When the recoil ejection of MoF from the surface of initially bare Mo(100), then modified (added F: 2.5 per nm²) (kick along the outward normal to the group MoF as a whole with ligands that it shared with its neighbours, which has 9 Mo-Mo and 1 F-Mo bonds to the surface and whose Mo lies 1.67 Å below the highest atom, 0.79 nm² cell at 0 K, one trajectory after a recoil of 7.908 eV) is calculated with r2SCAN molecular dynamics, the magnetic moment within the MoF's atomic spheres (at 15.34 fs) is 0.00 μB, the magnetic moment within the MoF's atomic spheres (at 31.86 fs) is 2.48 μB, the magnetic moment within the MoF's atomic spheres (at 50.37 fs) is 3.11 μB, the magnetic moment within the MoF's atomic spheres (at 73.57 fs) is 3.62 μB, the magnetic moment within the MoF's atomic spheres (at 96.45 fs) is 3.67 μB and the magnetic moment within the MoF's atomic spheres (at 128.17 fs) is 3.90 μB.